{"formula": "InSnBr3", "sg": "R-3", "case": "(10-10) surface, 4.5 Å film", "xc": "r2SCAN", "ionisation energy [eV]": 5.97}
{"formula": "ordered Mg0.4Cd0.2Zn0.4Te(100) slab", "sg": "I-4m2, No. 119", "case": "8.9 Å film", "xc": "LDA", "ionisation energy [eV]": 5.60}
{"formula": "SrYAuSe3", "case": "film, in (010) orientation,, about 8 Å thick (on the ordered crystal's own axes), with S for the outermost Se", "xc": "PBEsol", "ionisation energy [eV]": 5.54}
{"formula": "Ti2RhNiSb2(11-20) slab", "sg": "R3m, No. 160", "case": "4.2 Å film", "xc": "PBEsol+SOC", "ionisation energy [eV]": 4.23}
{"formula": "Cu2ZnI4(101) slab", "sg": "I-42m, No. 121", "case": "10.6 Å film", "xc": "HSE06", "ionisation energy [eV]": 6.23}
{"formula": "PbO", "sg": "Pnma, No. 62", "case": "two-dimensional structure, 1 layer", "xc": "LAK", "ionisation energy [eV]": 4.84}
{"formula": "Mg2NF", "sg": "I41/amd", "case": "(001) surface, 5.0 Å film", "xc": "PBEsol", "ionisation energy [eV]": 3.96}
{"formula": "NaIn2I3(001) slab", "sg": "Immm, No. 71", "case": "14.3 Å film", "xc": "TM", "ionisation energy [eV]": 5.04}
{"formula": "monoclinic FeAsO4(001) slab", "sg": "P21/c, No. 14", "case": "11.0 Å film", "xc": "r2SCAN", "remark": "not the ground state", "ionisation energy [eV]": 6.72}
{"formula": "SrCaAuN(110) slab", "sg": "Cmcm, No. 63", "case": "10.8 Å film", "xc": "SCAN", "ionisation energy [eV]": 2.56}
{"formula": "GeP", "case": "two-dimensional structure", "xc": "LDA", "ionisation energy [eV]": 5.93}
{"formula": "ordered In0.5Ga0.5As(100) slab", "sg": "P-4m2, No. 115", "case": "14.5 Å film", "xc": "HISS", "ionisation energy [eV]": 5.42}
{"formula": "ordered Zr0.5Ti0.5SeTe", "case": "substitutional Sc on the Zr site in a sheet, 1 in 12", "xc": "HSEsol", "remark": "doubtful", "ionisation energy [eV]": 5.09}
{"formula": "BaCaS2", "sg": "P63/mmc", "case": "(11-20) surface, 6.2 Å film", "xc": "r2SCAN", "ionisation energy [eV]": 3.93}
{"formula": "Rb2KOCl(110) slab", "sg": "Cmcm, No. 63", "case": "11.8 Å film", "xc": "PBEsol", "ionisation energy [eV]": 2.02}
{"formula": "GaBNP(11-20) slab", "sg": "P3m1, No. 156", "case": "9.5 Å film", "xc": "HSE12s+SOC", "ionisation energy [eV]": 5.51}
{"formula": "AgSbSe", "sg": "Pnma", "case": "(010) surface, 6.4 Å film", "xc": "HISS+SOC", "ionisation energy [eV]": 5.53}
{"formula": "Sn2TeSe6", "sg": "C2/m, No. 12", "case": "two-dimensional structure, 2 layers", "xc": "rVV10", "ionisation energy [eV]": 5.74}
{"formula": "GaAl2Sb3(010) slab", "sg": "Cc, No. 9", "case": "19.5 Å film", "xc": "LDA", "ionisation energy [eV]": 4.90}
{"formula": "Sr2ZnNBi(010) slab", "sg": "P21/m, No. 11", "case": "6.3 Å film", "xc": "r2SCAN", "remark": "doubtful", "ionisation energy [eV]": 3.66}
{"formula": "Sr2UCu2S5", "sg": "C2/m", "case": "(010) surface, 7.8 Å film", "xc": "HSE06", "ionisation energy [eV]": 4.51}
{"formula": "CsSnS3(110) slab", "sg": "P-1, No. 2", "case": "14.4 Å film", "xc": "TASK", "ionisation energy [eV]": 5.39}
{"formula": "MgRuO4(001) slab", "sg": "P2/c, No. 13", "case": "12.6 Å film", "xc": "HSE06", "ionisation energy [eV]": 6.55}
{"formula": "ordered ScSbSe1.5Te1.5", "case": "two-dimensional structure", "xc": "LAK", "remark": "doubtful", "ionisation energy [eV]": 5.06}